Computed values

HCOOH* dissociation to HCO* + OH* on Rh(111) with 1.9 acac/nm² preadsorbed, 1.57 nm² cell, acac: acetylacetonate; RPBE//rev-vdW-DF2 (remark: not checked against measurements); ΔrE for separately adsorbed species 0.35 eV